First-principles data

Q: What does GGA-PBE give for the (11-20) surface of Sc2In in P63/mmc (7.6 Å film)?
A: The DOS near EF (about ±0.2 eV) is 1.421 states/eV per atom.

Task: estimate the GGA-PBEsol result for the orthorhombic InVO₃ (001) surface in Pnma (10.4 Å film).
Answer: DOS near EF (about ±0.2 eV) 0.427 states/eV per atom, spin polarisation near the Fermi level 95.60 % and maximum local spin moment 1.194 Bohr magnetons

Task: estimate the GGA-PBEsol result for the monoclinic Hf₆C₅ (110) surface in C2/m (14.0 Å film).
Answer: DOS near EF (about ±0.2 eV) 0.359 states/eV per atom

Task: estimate the r²SCAN result for a (100) thin film of manganese phosphide (about 8 Å thick).
Answer: DOS near EF (about ±0.2 eV) 0.921 states/eV per atom

Q: What does RPBE give for the B1 scandium antimonide (001) surface (5.9 Å film) (remark: doubtful)?
A: The DOS near EF (about ±0.2 eV) is 0.132 states/eV per atom.

Task: estimate the GGA-PBE result for orthorhombic Nb₂TiC₃ in Immm.
Answer: DOS near EF (about ±0.2 eV) 0.332 states/eV per atom

Task: estimate the GGA-PBEsol result for the (001) surface of PtPb4 in Ccce (10.0 Å film) (remark: doubtful).
Answer: DOS near EF (about ±0.2 eV) 0.618 states/eV per atom

Task: estimate the r²SCAN result for orthorhombic FeCoB in Fmmm.
Answer: DOS near EF (about ±0.2 eV) 0.534 states/eV per atom, spin polarisation near the Fermi level -52.85 % and maximum local spin moment 2.320 Bohr magnetons

Q: What does r²SCAN give for the tetragonal Ni₂TlS₂ (101) surface in I4/mmm (10.7 Å film)?
A: The DOS near EF (about ±0.2 eV) is 0.866 states/eV per atom.

Q: What does r²SCAN give for the tetragonal LiFeP (100) surface in P4/nmm (5.5 Å film) (remark: doubtful)?
A: The DOS near EF (about ±0.2 eV) is 0.710 states/eV per atom.

Task: estimate the GGA-PBEsol result for a (101̄0) thin film of ScCuSi (about 11 Å thick (on the ordered crystal's own axes), with Li for the outermost Sc).
Answer: DOS near EF (about ±0.2 eV) 0.485 states/eV per atom

Task: estimate the GGA-PBE result for L10 NiCu in P4/mmm (remark: doubtful).
Answer: DOS near EF (about ±0.2 eV) 1.208 states/eV per atom

Task: estimate the GGA-PBE result for the hexagonal IrAl₃ (112̄0) surface in P6₃/mmc (6.4 Å film).
Answer: DOS near EF (about ±0.2 eV) 0.350 states/eV per atom

Task: estimate the r²SCAN result for the tetragonal NbW₄ (110) surface in I4/mmm (6.7 Å film).
Answer: DOS near EF (about ±0.2 eV) 0.916 states/eV per atom

Q: What does GGA-PBEsol give for the monoclinic Ta₃GeSi₅ (001) surface in C2 (19.8 Å film)?
A: The DOS near EF (about ±0.2 eV) is 0.548 states/eV per atom.

Task: estimate the LDA result for rock-salt titanium nitride in Fm3̄m.
Answer: DOS near EF (about ±0.2 eV) 0.424 states/eV per atom and average Fermi velocity 7.006 10⁵ m/s

Task: estimate the GGA-PBEsol result for the rhombohedral CSi₃ (112̄0) surface in R3m (6.7 Å film).
Answer: DOS near EF (about ±0.2 eV) 0.332 states/eV per atom

Q: What does LDA give for the tetragonal Hf₂Ni₂Al (100) surface in P4/mbm (3.5 Å film)?
A: The DOS near EF (about ±0.2 eV) is 0.988 states/eV per atom.

Task: estimate the r²SCAN result for orthorhombic CoPdGe₂ in Pmn2₁.
Answer: DOS near EF (about ±0.2 eV) 0.329 states/eV per atom

Q: What does GGA-PBEsol give for the trigonal SnGe₄C (112̄0) surface in P3m1 (7.7 Å film)?
A: The DOS near EF (about ±0.2 eV) is 0.332 states/eV per atom.

Task: estimate the GGA-PBEsol result for the (111) surface of L12 Ni3Mn in Pm-3m (4.0 Å film).
Answer: DOS near EF (about ±0.2 eV) 1.219 states/eV per atom, spin polarisation near the Fermi level -43.38 % and maximum local spin moment 3.559 Bohr magnetons

Task: estimate the GGA-PBE result for the hexagonal TaNbC₂ (112̄0) surface in P6̄m2 (5.5 Å film).
Answer: DOS near EF (about ±0.2 eV) 0.256 states/eV per atom

Q: What does LDA give for the tetragonal WMoN (110) surface in I4₁md (6.0 Å film)?
A: The DOS near EF (about ±0.2 eV) is 0.825 states/eV per atom.

Task: estimate the r²SCAN result for the orthorhombic MoReS₂Te₂ (110) surface in Imm2 (5.0 Å film).
Answer: DOS near EF (about ±0.2 eV) 0.482 states/eV per atom

Task: estimate the r²SCAN+SOC result for rock-salt ZrN in Fm-3m.
Answer: DOS near EF (about ±0.2 eV) 0.324 states/eV per atom and average Fermi velocity 10.39 10⁵ m/s

Q: What does GGA-PBE give for the (101) surface of Zr2Si in I4/mcm (8.2 Å film)?
A: The DOS near EF (about ±0.2 eV) is 0.876 states/eV per atom.

Task: estimate the r²SCAN result for the (010) surface of LaAu in Cmcm (5.7 Å film).
Answer: DOS near EF (about ±0.2 eV) 1.087 states/eV per atom

Q: What does WC give for the rhombohedral AuAg (101̄0) surface in R3̄m (5.9 Å film)?
A: The DOS near EF (about ±0.2 eV) is 0.382 states/eV per atom.

Task: estimate the GGA-PBEsol result for the (001) surface of beta-MnO2 in P42/mnm (7.1 Å film) (remark: not the ground state).
Answer: DOS near EF (about ±0.2 eV) 0.576 states/eV per atom, spin polarisation near the Fermi level 38.22 % and maximum local spin moment 2.633 Bohr magnetons

Task: estimate the PBE+D3(BJ) result for a sheet of TiSnS3Se in Pm (2 layers).
Answer: DOS near EF (about ±0.2 eV) 0.202 states/eV per atom

Task: estimate the optB88-vdW result for a two-dimensional (2D) nanosheet of hexagonal tantalum diselenide in P6₃/mmc (1 layer).
Answer: DOS near EF (about ±0.2 eV) 0.828 states/eV per atom

Task: estimate the rev-vdW-DF2 result for a sheet of NbSTe in R3m (2 layers).
Answer: DOS near EF (about ±0.2 eV) 1.112 states/eV per atom